DFT results

compound	system	theory	integrated spin magnetization in the atom's Voronoi volume [electrons]
rutile tin dioxide	pair made of In incorporated on the Sn sublattice and In incorporated on the Sn sublattice (InSn–InSn), charge 0, spin 1, about Cs symmetry, nucleus: Sn with 6 O at 2.01 to 2.16 Å, 5.13 Å from the atom with the most spin	r2SCAN on HSE06 geometries	-0.007